[r2SCAN+rVV10] TiAlSe3 (R3m) (remark: the magnetic order is undecided): magnetic moment = 0.20 μB/atom
[r2SCAN+U+rVV10] alpha-quartz GeO2 (P3_121): magnetic moment = 0.00 μB/atom
[r2SCAN+rVV10] LaGeNbSe5 (P2_1): magnetic moment = 0.00 μB/atom
[r2SCAN+U] VCrLi2O4 (P4_122): magnetic moment = 0.12 μB/atom
[r2SCAN+U] W3Fe2O12 (Pc): magnetic moment = 0.00 μB/atom
[r2SCAN] Cu12Fe17RuO40 (C2/m): magnetic moment = 0.00 μB/atom
[r2SCAN] Co3In (Pm-3m): magnetic moment = 1.22 μB/atom
[r2SCAN+U] Mn3SrO4 (Cm): magnetic moment = 0.00 μB/atom
[r2SCAN+rVV10] theta-Al2O3: magnetic moment = 0.00 μB/atom
[r2SCAN] Cu2TaBaAs3 (Pnma): magnetic moment = 0.00 μB/atom
[r2SCAN] CoCrSi2 (P2_1): magnetic moment = 0.20 μB/atom
[r2SCAN] HfF (Pm-3m) (remark: the magnetic order is undecided): magnetic moment = 0.07 μB/atom
[r2SCAN] V3TiSr4O12 (Im-3m): magnetic moment = 0.15 μB/atom
[r2SCAN] Ga3Pt6CoLi2 (I4/mmm): magnetic moment = 0.20 μB/atom
[r2SCAN] Mo2Hf3N3 (I4/mmm): magnetic moment = 0.00 μB/atom
[r2SCAN] CoHfP (Pnma): magnetic moment = 0.00 μB/atom